## the insertion of GaF into H3Si-F
r2SCAN (PySCF) results
energy change of the reaction: 28.51 kJ mol⁻¹

## pathway for SiF$_{2}$ insertion into the H$_{3}$Si-OH bond
CCSD(T) (PySCF, basis: cc-pV(T+d)Z) results
energy change of the reaction: -161.53 kJ mol⁻¹

## the insertion of SiH2 into H3Si-NH2
MP2 (Psi4, basis: jun-cc-pV(Q+d)Z) results
energy change of the reaction: -229.06 kJ mol⁻¹

## pathway for SiH$_{2}$ insertion into the H$_{3}$Si-SiH$_{2}$CH$_{3}$ bond
MP2 (PySCF) results
energy change of the reaction: -238.52 kJ mol⁻¹

## the insertion of SiHBr into H3Ge-OH
MP2 (PySCF) results
energy change of the reaction: -286.55 kJ mol⁻¹

## the insertion of GaH into H3Si-OH
ωB97M-V (PySCF, def2-TZVPD, basis: jun-cc-pV(T+d)Z) results
energy change of the reaction: -46.83 kJ mol⁻¹

## the insertion of SiH2 into H3C-GeH3
CCSD(T) (Psi4, basis: cc-pV(T+d)Z) results
energy change of the reaction: -241.17 kJ mol⁻¹

## the insertion of Al(CH3) into H3CH2Si-SH
CCSD(T) (Psi4, basis: cc-pV(T+d)Z) results
energy change of the reaction: -162.25 kJ mol⁻¹

## pathway for Al(CH$_{3}$) insertion into the H$_{3}$C-SiH$_{3}$ bond
MP2 (PySCF) results
energy change of the reaction: -113.47 kJ mol⁻¹